PBE0@PBE run on PbSi5N8 (R-3m) finished: calculated smallest direct gap = 2.974 eV
PBE run on La₂MgO₄ (I4/mmm, #139) finished: calculated smallest direct gap = 3.073 eV
HSE06 run on ScSbO₄ (I4₁/amd, #141) finished: calculated smallest direct gap = 3.941 eV
PBE run on hexagonal RbMgF₃ (P6₃/mmc, #194) finished: calculated smallest direct gap = 7.021 eV
HSE06@PBE run on ordered Sn₀.₅Si₀.₅O₂ (C2, #5), +2.4% biaxial strain in the (010) plane finished: calculated smallest direct gap = 4.032 eV
PBE+D3(BJ) run on ordered GaSe₀.₅S₀.₅ (P6̄m2, #187) finished: calculated smallest direct gap = 1.086 eV
PBE0@PBE run on LaTaO₄ (Pmn2₁, #31), on the lattice of LuTaO4 finished: calculated smallest direct gap = 6.739 eV
HSE03 run on In₂O₃ (R3̄c, #167), on the lattice of Ti2O3 finished: calculated smallest direct gap = 4.035 eV [observed: unstrained In2O3 (Ia-3): band gap = 2.61 eV]
GW (G0W0@PBEsol) run on NaInW₂O₈ (P2, #3) finished: calculated smallest direct gap = 4.626 eV
revTPSS run on KLaSn2O6 (P4/mmm), +3% biaxial strain in the (001) plane, other dimensions held finished: calculated smallest direct gap = 1.625 eV
HSE06@PBE run on AlNbO₄ (P4̄m2, #115), at 10 GPa finished: calculated smallest direct gap = 4.421 eV
PBEsol run on Ba₂Zr₆BCl₁₇ (I4/m, #87), at 0.5 GPa finished: calculated smallest direct gap = 1.124 eV